Simulation summary

crystal & space group & theory & valence band maximum below the vacuum level [eV] \\
\hline
defect chalcopyrite CdAl$_2$S$_4$(100) & I-4, #82 & r²SCAN+rVV10 & 6.66 \\